DFT (PBEsol) predicts that AlGaP2O8 in C2 has an enthalpy of formation of -2.43 eV per atom.